ωB97M-V//ωB97X-D3(BJ) run on gaseous Zr(NMe2)(OH)2, name: (dimethylamido)dihydroxozirconium (remark: not checked against measurements; more diffuse functions might bind the anion more) finished: adiabatic electron affinity = 0.17 eV, anion vertical detachment energy = 0.20 eV
transition-state theory on r2SCAN+rVV10 run on clean Si(001)-(2×1), reaction SbH3(g) → SbH2* + H* (dissociative adsorption) at the two atoms of one dimer (bare Si and bare Si), 2.36 nm² cell (remark: this method missed its lab check on barriers; a lower path may exist) finished: log10 of the rate of crossing the barrier in s⁻¹ (from the gas at 1 Torr, per free site, 800 °C) = 4.3, log10 of the rate of crossing the barrier in s⁻¹ (from the gas at 1 Torr, per free site, 1000 °C) = 4.1, log10 of the rate constant of crossing the barrier in s⁻¹ (from the adsorbed state, 400 °C) = 9.1, log10 of the rate constant of crossing the barrier in s⁻¹ (from the adsorbed state, 600 °C) = 9.9, log10 of the rate constant of crossing the barrier in s⁻¹ (from the adsorbed state, 800 °C) = 10.4, log10 of the rate constant of crossing the barrier in s⁻¹ (from the adsorbed state, 1000 °C) = 10.8
HSE06 on r2SCAN geometries run on non-crystalline In–Ga–Zn oxide with [In]:[Ga]:[Zn] = 3:2:1, O atom (bonded to 3 In and 1 Ga; 3.69 Å from the defect) at interstitial H (charge -1; as H on metal; nearest metals In at 1.9 Å, In at 1.9 Å, Zn at 2.7 Å, In at 3.2 Å and In at 3.3 Å) (remark: such values missed their lab check; a learned potential made the glass; usually not the lowest form at this charge) finished: quadrupole coupling C_Q of ¹⁷O = 2.20 MHz
r2SCAN+rVV10 run on α-cristobalite SiO2(101) with 4.9 single silanols per nm², etch step (*O)3SiCl + H2O(g) → (*O)2SiCl(OH) + *OH (H2O breaking the Si-O back bond), 1.63 nm² cell finished: length of the new Si-O bond in the product = 1.63 Å, length of the new O-H bond in the product = 0.98 Å
r2SCAN+rVV10 on r2SCAN geometries run on bare TiN(100), recoil ejection of N from the surface, kick 50° from the outward normal at a random open azimuth to the N atom, which has 5 N-Ti bonds to the surface and is outermost, 0.71 nm² cell at 0 K (remark: not checked against measurements) finished: frozen-atom removal energy (to take neutral N far away with every atom frozen) = 8.49 eV
r2SCAN+rVV10 run on O₃ on clean Rh(111), coverage 1.01 per nm², intact (remark: at best metastable, as a reacted form is lower in r2SCAN+rVV10) finished: shortest bond from adsorbate O to surface Rh = 1.97 Å, largest change in O-O bond length on adsorption = 0.191 Å
r²SCAN run on ZnInGaO₄ (IGZO) (R3m), substitutional iridium on the indium site (IrIn) finished: Bader charge of the Ir atom (defect charge +3) = 2.23 e, Bader charge of the Ir atom (defect charge +2) = 2.06 e, Bader charge of the Ir atom (defect charge +1) = 1.79 e, Bader charge of the Ir atom (defect charge 0) = 1.43 e
ωB97M-V/SMD//B3LYP-D4 with 12 explicit outer waters plus a DLPNO-CCSD(T) correction found without them run on the aqueous equilibrium [Ge(C2H3O2)(OH)3(H2O)] + C2H4O2 ⇌ [Ge(C2H3O2)(C2H4O2)(OH)3] + H2O, ligand, in any protonation state: acetate (remark: not checked against measurements, and ωB97M-V/SMD's mean absolute error on binding constants is 1.8 log units) finished: log10 of the equilibrium constant at 25 °C = -1.8
r2SCAN+rVV10 run on fcc Al(111) / one sheet of graphene / fcc Al(111) junction, listed from the bottom up, matched at 3:4:3 surface cells, strained by up to 0.2%, each crystal's close-packed rows turned from the last one's by 30° then 30°, the two leads twinned, taking the sheet's zigzag rows (remark: an idealized interface) finished: interlayer spacing (between the graphene and the upper Al) = 3.69 Å, shortest C-Al distance (between the graphene and the upper Al) = 3.75 Å
B3LYP-D4/C-PCM with no outer waters run on [In(NH₂OH)₂(H₂O)₄]³⁺(aq), octahedral, singlet, ligand bound by 2 O on N, protonated at amine N ×2; ligand, in any protonation state: hydroxylamine finished: O-H bond length of the most positive H = 0.974 Å, zero-point energy = 491.5 kJ/mol, coordination number of In = 6
scalar-relativistic MP2 run on free pair of neutral iron and lead atoms, lowest electronic state found, head-on collision, by centre-of-mass energy (remark: not checked against measurements) finished: distance of closest approach (at 300 eV) = 0.897 Å
RPBE//r2SCAN+rVV10 run on hydroxylated monoclinic ZrO2(-111), with 4.5 bridging OH per nm², after adsorbing 6.0 HCl per nm², removal of one surface atom as ZrCl4(g), 1.33 nm² cell (remark: not checked against measurements; a rebuilt layer, which a real surface needn't reach; an upper bound) finished: removal energy (at the easiest site found, with any ligands taken from the surface) = 2.10 eV
RPBE//rev-vdW-DF2 run on dissociation of adsorbed SiH₃F into adsorbed SiH₂F and H on Mo(111) (remark: it probably has a faster way to split) finished: activation barrier from the adsorbed reactant = 0.04 eV, energy of the transition state relative to the gas-phase reactant = -0.88 eV
r²SCAN run on Si₃N₄ (trisilicon tetranitride) (P6₃/m), β-Si3N4-type structure, in shear on (01-10) along [2-1-10], other stresses relaxed (remark: this method missed its lab check) finished: ratio of the ideal strength to the shear modulus = 0.178
HSE06 run on cuprite (Cu2O), Er on Cu's site, with the pure elements as reservoirs (remark: the guest's 4f shell is frozen; not checked against measurements) finished: formation energy with Fermi level in mid gap = -2.34 eV, most stable charge with Fermi level in mid gap = 2 e, formation energy with Fermi level at valence band top (charge +2) = -4.38 eV, formation energy with Fermi level at valence band top (charge +1) = -3.18 eV, formation energy with Fermi level at valence band top (charge 0) = -1.63 eV
HSE06 on r2SCAN+rVV10 geometries run on 5-layer stack of WS2 in AbA CaC BcB CbC BcB stacking, sites lettered from the bottom, anions in capitals (remark: not checked against measurements) finished: mean electrostatic potential at layer 2's atoms minus layer 1's (from the bottom) = 55.0 mV, mean electrostatic potential at layer 3's atoms minus layer 2's (from the bottom) = 49.5 mV, mean electrostatic potential at layer 4's atoms minus layer 3's (from the bottom) = -0.4 mV, mean electrostatic potential at layer 5's atoms minus layer 4's (from the bottom) = -6.2 mV
r2SCAN+rVV10 run on hydroxylated wz-ZnO(0001) (5.6 μ-OH nm⁻²), surface Zn atom (bonded to 4 O; 1.2 Å below the adsorbate-free surface's top heavy atom; one of 3 alike) beside the adsorbed product of the step O-H* + GaEt3 → O-GaEt2* + C2H6, coverage 0.92 per nm² (remark: the slab has an unscreened polarization field; the product may have lower forms) finished: shortest bond length Zn-O = 1.96 Å, longest bond length Zn-O = 2.06 Å
scalar-relativistic LDA run on an isolated pair of neutral Fe and Lu atoms, lowest electronic state found, relative to the separate atoms (remark: not checked against measurements) finished: interaction energy (0.7 Å apart) = 645.5 eV, interaction energy (0.8 Å apart) = 353.6 eV, interaction energy (0.9 Å apart) = 198.1 eV, interaction energy (1 Å apart) = 113.2 eV, interaction energy (1.1 Å apart) = 64.69 eV, interaction energy (1.2 Å apart) = 36.00 eV
PBE0-D4//rev-vdW-DF2 run on solid Ta(C7H7)(C5H4Me) (C7H7 has SMILES C1=CC=C[CH-]C=C1), molecular crystal, space group P21/c, 4 formula units per primitive cell (remark: the same calculation in rev-vdW-DF2 missed its lab check on differences between like compounds) finished: static sublimation energy (no vibrations) = 91.3 kJ/mol, sublimation enthalpy at 298 K (estimated as the static energy minus 2RT) = 86.3 kJ/mol, D4 dispersion part of the static sublimation energy = 92.8 kJ/mol
B2GP-PLYP-D3(BJ)//ωB97X-D3(BJ) run on gas-phase dissociative ionization e⁻ + i-C3F7CN → i-C3F7 + CN⁺ + 2 e⁻, parent molecule: heptafluoroisobutyronitrile (remark: this method's mean absolute error is over its lab check's limit) finished: thermochemical threshold energy at 0 K = 18.80 eV
ωB97X-D3(BJ) run on gas-phase oxidative addition of CH₄ to PtCl₂(CO)₂ to form PtH(CH₃)Cl₂(CO)₂ finished: activation entropy at 298 K and 1 bar (from separated reactants, singlet path) = -121.2 J/(mol K), zero-point contribution to the activation enthalpy (from separated reactants, singlet path) = -3.2 kJ/mol
HSE06 (relaxed in HSE06) + transition-state theory with r2SCAN prefactors run on H_i defect in amorphous In-Ga oxide, cation ratio In:Ga = 2:1, 180-atom sample no. 2 (remark: a learned potential made the glass; the activation energy is too high, to judge by measurements) finished: activation energy of the defect's diffusivity (charge +1, 100 to 400 °C) = 1.13 eV, log10 of the diffusivity's Arrhenius prefactor in cm²/s (charge +1, 100 to 400 °C) = -1.6
r²SCAN run on ZnO (P63mc) with Ga on 1.39% of the Zn sites (5.9×10²⁰ cm⁻³), periodic array of neutral dopants, at the undoped r2SCAN lattice, no spin-orbit coupling (remark: not checked against measurements) finished: shift of the valence band edge on doping (aligned at the host's cores) = -0.023 eV, spectral weight kept by the valence band edge = 97 %, share of the valence band edge on Ga = 0.0 %, shift of the conduction band edge on doping (aligned at the host's cores) = -0.050 eV, spectral weight kept by the conduction band edge = 99 %, share of the conduction band edge on Ga = 1.2 %
r2SCAN+rVV10+SOC run on La substituting for W in free-standing monolayer 2H-WSe₂ (remark: such values missed their lab check) finished: transition level above valence band (0/-1) = 0.58 eV, transition level below conduction band (0/-1) = 0.83 eV, transition level relative to the vacuum level (0/-1) = -4.51 eV, transition level above valence band (-1/-2) = 1.41 eV, transition level below conduction band (-1/-2) = 0.00 eV, transition level relative to the vacuum level (-1/-2) = -3.68 eV